We ran PET-OMAD-S (machine-learned potential) on ZrTa2C3 [P-3m1] (+2.4% uniaxial strain along [0001]) and found that its volume is 12 Å^3/atom. When Lu2GaScO6 [P-6m2] (+4.5% uniaxial strain along [1-100]) is calculated with DFT-LDA, the directionally averaged hole effective mass (harmonic mean) is 1.309 m₀, the ΔE vs. the undeformed cell is 13.47 meV per atom and the stress along the uniaxial loading direction (positive for tension) is 8.090 GPa. We ran GGA-PBEsol on Zn2Sn2GeO8 [C2/m] and found that its formation energy is -1.6 eV/atom. We ran GGA-PBE on ordered Ga1.5Al1.5Sb1.5As0.5Bi [Cm] (at a pressure of 6 GPa) and found that its longest Al bond length in the first coordination shell is 2.678 angstrom and its ΔV/V is -9.972 %.